{"compound": "initially bare Mo(100), then modified (added F: 7.6 per nm²)", "system": "recoil ejection of MoF from the surface, kick along the outward normal to the group MoF as a whole with ligands that it shared with its neighbours, which has 9 Mo-Mo, 1 Mo-F and 1 F-Mo bonds to the surface and whose Mo lies 1.52 Å below the highest atom, 0.79 nm² cell at 0 K", "method": "RPBE on r²SCAN geometries", "remark": "the same calculation in r2SCAN missed its lab check on differences between elements' cohesive energies", "frozen-atom removal energy (to take neutral MoF far away with every atom frozen) [eV]": 6.94}